DFT results

* orthorhombic Ba2MgBi2 [Cmc21], -2.4% strain along [010], no Poisson relaxation: HSE computed band gap 0.98 eV